First-principles data

Mg1 Pd2 Y3 (P4/mmm, #123) by SevenNet-0 (machine-learned potential) → bulk modulus 57 GPa
Hf3 Rh4 V1 (I4/mmm, #139) by PBEsol → bulk modulus 195 GPa
ordered Cd₀.₇₅Hg₀.₂₅S₀.₅Te₀.₅ (R3m, #160) by PBEsol → bulk modulus 48 GPa
Mo3Fe (Pm-3n) by PET-OMat-S (machine-learned potential) → bulk modulus 194 GPa
Li7Nb12S24 (P-1) by PBEsol → bulk modulus 61 GPa
Co2 Ga3 Mn1 (P4/mmm, #123) by PBEsol → bulk modulus 176 GPa
Al1 Cr6 P1 (Pm3̄, #200) by HSE06 → bulk modulus 272 GPa
Co1 Ni3 (I4/mmm, #139) by PBEsol → bulk modulus 232 GPa
Ce3 Fe1 In1 (Pm3̄m, #221) by PET-OMat-S (machine-learned potential) → bulk modulus 57 GPa
Mg2 Sn1 Y3 (P3̄m1, #164), on the lattice of Mg2Y3Al by PBEsol → bulk modulus 60 GPa
Cl1 Hg1 I3 In2 Pb1 (P1, #1), P1 order with 40% unlike pairs by MACE-MPA-0 (machine-learned potential) → bulk modulus 8 GPa
Ag2 Se3 Sn1 (Cmc2₁, #36) by MACE-MPA-0 (machine-learned potential) → bulk modulus 39 GPa